Simulation summary

| crystal | space group | method | result |
|---|---|---|---|
| YAg3P2S8 | C2/c | r²SCAN | modulus of rigidity (G) 12.1 GPa; Young modulus 32.8 GPa; Poisson's ratio ν 0.36; density 3.89 g/cm^3; bulk modulus under hydrostatic loading 39.1 GPa; AU 1.7 |
| calcium neptunium oxide (Ca2NpO5) | Cmcm | HSE | calculated Eg^dir 3.99 eV |